{"formula": "LiAlC", "sg": "#216", "xc": "DFT (r2SCAN)", "me* [m₀]": 0.27}
{"formula": "CaSbO2Cl", "sg": "#11", "xc": "DFT-PBEsol", "me* [m₀]": 0.82}
{"formula": "MgZn3Si4As8", "sg": "#1", "xc": "DFT-PBEsol", "remark": "doubtful", "me* [m₀]": 0.30}
{"formula": "LaYTl2Te2S2", "sg": "P2/m", "xc": "DFT-PBEsol", "me* [m₀]": 0.82}
{"formula": "Mg2Hg2ZnS5", "sg": "#119", "xc": "DFT (r2SCAN)", "me* [m₀]": 0.19}
{"formula": "SrCaAg2P2", "sg": "#164", "xc": "DFT-PBEsol", "remark": "doubtful: the gap is so narrow that the bands may be inverted", "me* [m₀]": 0.35}
{"formula": "Ba2YO3F", "sg": "#129", "xc": "r²SCAN+D3(BJ)-ATM", "me* [m₀]": 0.69}
{"formula": "CsTlO2", "sg": "#166", "xc": "DFT (LDA)", "me* [m₀]": 0.29}
{"formula": "Au2SnS3", "sg": "#9", "xc": "DFT-PBEsol", "me* [m₀]": 0.30}
{"formula": "cubic perovskite barium metasilicate", "xc": "PBEsol+SOC", "me* [m₀]": 0.24}
{"formula": "Li3Ti3Ir3SnSi2", "sg": "#44", "xc": "DFT-PBEsol", "remark": "doubtful", "me* [m₀]": 0.81}
{"formula": "Zn2GaBiO6", "sg": "#146", "xc": "LMBJ", "me* [m₀]": 0.35}
{"formula": "KLiMgSe2", "sg": "#119", "xc": "DFT-PBEsol", "me* [m₀]": 0.23}
{"formula": "BiP3O4F4", "sg": "#1", "xc": "r²SCAN+D4", "me* [m₀]": 0.77}
{"formula": "Cs2KRbCa4Sb4", "sg": "#107", "xc": "DFT-PBEsol", "remark": "doubtful", "me* [m₀]": 0.59}
{"formula": "Fr2Li3Br5", "sg": "#12", "xc": "DFT-PBEsol", "me* [m₀]": 0.32}
{"formula": "CdZn5Te6", "sg": "#160", "xc": "hybrid DFT (HSE06)", "me* [m₀]": 0.12}
{"formula": "CdGaSbS", "sg": "#160", "xc": "DFT (r2SCAN)", "me* [m₀]": 0.09}
{"formula": "CaCsSCl", "sg": "#160", "xc": "optPBE-vdW", "me* [m₀]": 0.41}
{"formula": "CsAlTe2", "sg": "C2/c", "xc": "hybrid DFT (HSE06)", "me* [m₀]": 0.67}
{"formula": "Ag2CdSiTe4", "sg": "I-42m", "xc": "DFT-PBEsol", "remark": "doubtful: the gap is so narrow that the bands may be inverted", "me* [m₀]": 0.04}
{"formula": "HgZnSTe", "sg": "#24", "xc": "DFT (LDA)", "remark": "doubtful: the gap is so narrow that the bands may be inverted", "me* [m₀]": 0.03}
{"formula": "LiYS2", "sg": "#156", "xc": "DFT-PBEsol", "remark": "doubtful", "me* [m₀]": 0.85}
{"formula": "Mg2Pb2S3Se", "sg": "#160", "xc": "DFT (r2SCAN)", "me* [m₀]": 0.55}